Q: What does r2SCAN+D4 give for a (010) slab of ordered In₀.₆Al₀.₄P (Cm) (4.0 Å film)?
A: The surface energy σ is 0.76 J/m^2.

Task: estimate the HSEsol result for a (112̄0) slab of cesium lead fluoride Cs₂PbF₆ (P3̄m1) (6.4 Å film) (remark: doubtful: it includes the strain energy of another functional's geometry).
Answer: surface energy σ 0.22 J/m^2

Q: What does HSEsol give for a (001) slab of MnPt₂Cu₆ intermetallic (C2/m) (11.1 Å film) (remark: not the ground state; doubtful: it includes the strain energy of another functional's geometry)?
A: The surface energy σ is 1.72 J/m^2.

Task: estimate the DFT (r2SCAN) result for the (001) surface of YRh4Ge2 (P42/mnm) (5.8 Å film).
Answer: surface energy σ 2.06 J/m^2

Q: What does hybrid DFT (HSE06) give for a (112̄0) slab of LiGeBiTe₃ (P3m1) (6.4 Å film)?
A: The surface energy σ is 0.37 J/m^2.

Task: estimate the DFT (LDA) result for a (101̄0) slab of VNiGa intermetallic (P6₃/mmc) (10.7 Å film) (remark: doubtful: it includes the strain energy of another functional's geometry).
Answer: surface energy σ 2.46 J/m^2

Q: What does hybrid DFT (HSE06) give for the (110) surface of MnFe2PtNi2 (P4mm) (3.7 Å film) (remark: not the ground state; doubtful: it includes the strain energy of another functional's geometry)?
A: The surface energy σ is 1.83 J/m^2.

Task: estimate the DFT-PBEsol result for a (100) slab of RbHS (Cmcm) (12.2 Å film).
Answer: surface energy σ 0.18 J/m^2

Q: What does DFT-PBEsol give for a (112̄0) slab of Ti₃VCN₃ (R3m) (5.9 Å film)?
A: The surface energy σ is 3.07 J/m^2.

Q: What does DFT (r2SCAN) give for a (100) slab of IrAl₃ intermetallic (Pnma) (10.6 Å film) (remark: doubtful)?
A: The surface energy σ is 1.91 J/m^2.

Q: What does hybrid DFT (HSE06) give for a (110) slab of Hf₄CN (I4₁md) (10.7 Å film) (remark: doubtful: it includes the strain energy of another functional's geometry)?
A: The surface energy σ is 2.70 J/m^2.

Task: estimate the DFT-PBEsol result for a (0001) slab of strontium manganese nitride Sr₃MnN₃ (P6₃/m) (7.8 Å film).
Answer: surface energy σ 0.67 J/m^2

Q: What does DFT-PBEsol give for a (112̄0) slab of magnesium cadmium mercury telluride Mg₂CdHgTe₄ (P3m1) (6.9 Å film)?
A: The surface energy σ is 0.28 J/m^2.

Q: What does HSEsol give for the (010) surface of Sr2MgSb2 (Cmc21) (8.8 Å film) (remark: doubtful: it includes the strain energy of another functional's geometry)?
A: The surface energy σ is 0.64 J/m^2.

Task: estimate the EAM (force field) result for the (111) surface of Pd3Ag (Pm-3m) (4.5 Å film).
Answer: surface energy σ 1.34 J/m^2

Task: estimate the LAK result for a (100) slab of ordered GeS₀.₅Te₀.₅ (P2₁/m) (17.3 Å film) (remark: doubtful: it includes the strain energy of another functional's geometry).
Answer: surface energy σ 0.02 J/m^2

Task: estimate the hybrid DFT (HSE06) result for the (010) surface of InGa4AlSb6 (Cm) (19.6 Å film).
Answer: surface energy σ 0.43 J/m^2

Q: What does HSEsol give for the (010) surface of Mn2HfWO8 (Cmmm) (3.5 Å film) (remark: not the ground state; doubtful: it includes the strain energy of another functional's geometry)?
A: The surface energy σ is 0.50 J/m^2.

Q: What does r2SCAN+D3(BJ)-ATM give for a (110) slab of AgCu₉ intermetallic (P4/mmm) (7.3 Å film) (remark: doubtful: it includes the strain energy of another functional's geometry)?
A: The surface energy σ is 1.80 J/m^2.

Q: What does DFT (LDA) give for a (100) slab of aluminum tin sulfide AlSnS₂ (I4/mcm) (11.7 Å film)?
A: The surface energy σ is 0.28 J/m^2.

Q: What does r2SCAN+SOC give for a (100) slab of CuIn₂PSe₂ (I4̄m2) (8.2 Å film)?
A: The surface energy σ is 0.54 J/m^2.

Q: What does PET-OMat-S (machine-learned potential) give for a (112̄0) slab of europium aluminum germanide EuAl₂Ge₂ (P3̄m1) (4.2 Å film)?
A: The surface energy σ is 0.74 J/m^2.

Task: estimate the DFT (r2SCAN) result for a (010) slab of Ga₂Ge₂O₇ (C2/m) (12.8 Å film).
Answer: surface energy σ 0.94 J/m^2

Q: What does hybrid DFT (HSE06) give for a (110) slab of ordered Hf₀.₂Ti₀.₈C (I4/m) (9.8 Å film) (remark: doubtful: it includes the strain energy of another functional's geometry)?
A: The surface energy σ is 2.73 J/m^2.